Calculated properties

hexagonal WO3 (P6/mmm), +3% uniaxial strain along [1-100], other dimensions held / GGA-PBEsol / applied uniaxial stress (σ > 0 for tension) 10.96 GPa
Al2O8PSb (P222) / PBE+D3(BJ) / cell volume per atom 15.0 Å^3/atom
MoN2Nb (P-6m2) / GGA-PBEsol / calculated bandgap 0.00 eV
InGaPSb (Pmm2), +1.6% biaxial strain in the (010) plane / GGA-PBEsol / cell volume per atom 27.4 Å^3/atom
AuNa2 (I4/mcm) / r²SCAN / formation energy from the elements -0.28 eV/atom
SrPbGe2O6 (P4/mmm), +2.25% uniaxial strain along [001], other dimensions held / GGA-PBE / density of states N(E) averaged over approximately EF ± 0.2 eV 0.017 states/eV per atom
PtSi2Zr (Pmn2_1), +1.2% biaxial strain in the (001) plane / GGA-PBEsol / density of states N(E) averaged over approximately EF ± 0.2 eV 0.285 states/eV per atom / energy relative to the unstrained structure 4.025 meV/atom / ⟨σ∥⟩ (tension positive) 3.437 GPa
MgN2Sn (P-4m2) / GGA-PBE (remark: without LO-TO splitting) / highest-frequency Γ mode without LO–TO splitting 575 cm-1
O3-NaCoO2 (R-3m), +2.4% uniaxial strain along [1-100], other dimensions held / HSE06 / calculated bandgap 3.93 eV
HfAl (P-6m2), +2% uniaxial strain along [1-100], other dimensions held / GGA-PBE / density of states N(E) averaged over approximately EF ± 0.2 eV 1.120 states/eV per atom / mean carrier speed at the Fermi energy 3.716 10⁵ m/s / energy relative to the unstrained structure 2.933 meV/atom / applied uniaxial stress (σ > 0 for tension) 2.558 GPa
BN2Na3 (P2_1/c), +1.6% biaxial strain in the (100) plane, other dimensions held / GGA-PBEsol / hole effective mass (harmonic mean over directions) 3.493 m_0 / energy relative to the unstrained structure 2.086 meV/atom / ⟨σ∥⟩ (tension positive) 1.593 GPa
AlGaNSb (P3m1), on the lattice of InAlNSb / vdW-DF / density of states N(E) averaged over approximately EF ± 0.2 eV 0.316 states/eV per atom